DFT results

1. CH2OH* → HCHO* + H* on the Al-terminated Ni2Al3(10-11) surface: RPBE//rev-vdW-DF2 (remark: not checked against measurements) reaction energy at infinite separation of the adsorbed species -0.80 eV
2. amorphous phase of La2O3, reaction La-O + NH3 → La-NH2 + H-O of one molecule with one La-O bond, min. found across such bonds: PBE0-D3(BJ) on r2SCAN+rVV10 geometries (remark: the same calculation in r2SCAN+rVV10 missed its lab check on reaction energies; a learned potential made the glass; the search is unsure in glasses with a metal; the attacked bond doesn't fully break) net reaction energy E_rxn (reference: molecule in vacuum and empty glass matrix, negative values favorable) -1.09 eV